MoSSe in P6_3mc; PBEsol (remark: doubtful: it includes the strain energy of another functional's geometry); ΔHf -0.8 eV/atom
alpha-quartz GeO2 in P3221, (0001) surface, 9.5 Å film; HSE06; ionization potential (IP) 9.6 eV